Simulation summary

[r2SCAN+U] iron titanium iodide FeTiI4 (P-3m1): net spin moment = 0.00 μ_B/atom